Simulation summary

compound, symmetry, method, result
Cs3Y3PuO8, R-3m, r²SCAN+U, nearest-neighbour Pu–O distance 2.26 angstrom; nearest-neighbour Y–O distance 2.31 angstrom; nearest-neighbour Cs–O distance 3.11 angstrom
TiCrB, C2/m, r2SCAN meta-GGA, Drude plasma frequency 3.74 eV; rms electron group velocity at EF 3.17 ×10⁵ m/s; ρ0 × λ 12.2 ×10⁻¹⁶ Ω m²; minimum unscreened plasma frequency 3.43 eV; maximum Drude plasma frequency 4.17 eV; ρ0λ along the best axis 9.89 ×10⁻¹⁶ Ω m²